Simulation summary

With r²SCAN, we obtain for Si: the Si(001) surface with 4 Ge added, structure 698513 a total energy change from the initial state of -0.93 eV.